Simulation summary

orthorhombic indium(II) sulfide (Pnnm) by HISS -> theoretical band gap by HISS 2.15 eV, theoretical excess of the least direct gap over the band gap by HISS 0.64 eV; vs lab value: band gap 2.07 eV (orthorhombic, 4.2 K)
calcium ruthenium germanide CaRuGe (P4/nmm) by r²SCAN+rVV10 -> magnetic moment 0.00 μB per atom
pyrite-type SiN2 by r²SCAN -> density 4.26 g/cm³, energy above competing phases 375 meV/atom, cohesive energy 5.37 eV/atom
SrMg2SiH2 (P-3m1) by r²SCAN -> density 2.41 g/cm³
RbK2(TeO3)F (Cm) by r²SCAN -> volume 20.5 Å³ per atom
cesium gold sulfide CsAuS (Cmcm) by HSE -> theoretical least direct gap 2.92 eV, density 5.68 g/cm³, energy above competing phases 14 meV/atom
calcium beryllium silicide CaBeSi (P4/nmm) by r²SCAN -> volume 18.1 Å³ per atom
SrCaAu2 (Fm-3m) by GGA-PBEsol -> magnetic moment 0.00 μB per atom